DFT results

Calculations on CuSiPSe in R3m with r²SCAN+rVV10 yield a density of 4.40 g/cm³, an energy above competing phases of 51 meV/atom, a cohesive energy of 4.06 eV/atom and a states at Fermi level of 0.11 per eV per atom.

With DFT-r2SCAN, we obtain for AlPr3N in Pm-3m (remark: 4f moments left out) a net moment of 0.0 μB/atom.